Computed values

[HSE06] O vacancy with added H and OH near the interface of amorphous SiO2 on amorphous InGaZnO4 (model 2), 1.7 Å into the a-SiO2 from interface 1 (remark: one site in one model; a lower structure may be missing; not checked against measurements): binding energy (positive if bound) relative to a free H atom and a free OH radical (charge 0 before and after) = 7.91 eV, binding energy (positive if bound) relative to a free H atom and a free OH radical (Fermi level at the CBM of amorphous InGaZnO4) = 7.91 eV
[HSE06] a regular Si-Si bond with added H and OH near the interface of nitrided SiO2 on Si(001), 1.2 Å into the Si from interface 1 (remark: one site in one model; a lower structure may be missing; not checked against measurements): binding energy (positive if bound) relative to a free H atom and a free OH radical (charge 0 before and after) = 5.77 eV, binding energy (positive if bound) relative to a free H atom and a free OH radical (Fermi level at the VBM of Si) = 5.77 eV, binding energy (positive if bound) relative to a free H atom and a free OH radical (Fermi level at mid-gap of Si) = 5.77 eV, binding energy (positive if bound) relative to a free H atom and a free OH radical (Fermi level at the CBM of Si) = 5.77 eV